Computed values

formula, symmetry, theory, remark, E_f [eV/atom]
Sc₄TeSe, "Cmcm, orthorhombic", rMS-RPBEl, doubtful: it includes the strain energy of another functional's geometry, -0.82